Calculated properties

Compound & Case & Method & Remark & Result \\
\hline
OH/H-terminated Si(100)-(2×1) (one of each per dimer, all OH on the same side of the dimer row) & Hf atom (in Cl3Hf; bonded to 3 Cl, and to 2 O of the surface) of the adsorbed product of the step O-H* + HfCl4 → O-HfCl3* + HCl, adsorbed at an areal density of 0.85/nm² & r2SCAN+rVV10 & the product may have lower forms & shortest bond length Hf-Cl 2.33 Å; longest bond length Hf-Cl 2.36 Å; shortest bond length Hf-O (to the surface) 1.92 Å; longest bond length Hf-O (to the surface) 2.44 Å; height above the adsorbate-free surface's top heavy atom 1.5 Å \\
α-quartz SiO2(10-10) with 7.6 vicinal silanols per nm² & Hf atom (in Cl3Hf; bonded to 3 Cl, and to 3 O of the surface) of the adsorbed product of the step O-H* + HfCl4 → O-HfCl3* + HCl, coverage 0.76 per nm² & r2SCAN+rVV10 & the product may have lower forms & shortest bond length Hf-Cl 2.33 Å; longest bond length Hf-Cl 2.42 Å; shortest bond length Hf-O (to the surface) 1.94 Å; longest bond length Hf-O (to the surface) 2.55 Å; height above the adsorbate-free surface's top heavy atom 1.1 Å \\
bare (111)-oriented iridium surface & Hf atom (in Cl3Hf; bonded to 3 Cl, and to 3 Ir of the surface) of the adsorbed product of the step HfCl4 → HfCl3* + Cl*, adsorbed at an areal density of 0.98/nm² & r2SCAN+rVV10 & the product may have lower forms & shortest bond length Hf-Cl 2.33 Å; longest bond length Hf-Cl 2.41 Å; shortest bond length Hf-Ir (to the surface) 2.60 Å; longest bond length Hf-Ir (to the surface) 3.15 Å; height above the adsorbate-free surface's top heavy atom 2.4 Å \\